Simulation summary

Q: What does r²SCAN give for an O atom (bonded to 2 In and 1 Ga; 2.93 Å from the defect) at an O vacancy (charge 0; the missing O was bonded to 3 In and 1 Zn; nearest metals In at 1.3 Å, In at 2.1 Å, Zn at 2.2 Å, In at 2.9 Å and Ga at 3.0 Å) in amorphous InGaZnO4 (remark: not checked against measurements; a learned potential made the glass; with the core hole its sign may differ)?
A: The initial-state chemical shift of the O 1s binding energy from its mean in the defect-free film is -0.15 eV and the initial-state oxygen 1s core-electron binding energy minus that of the same atom without the defect is 0.26 eV.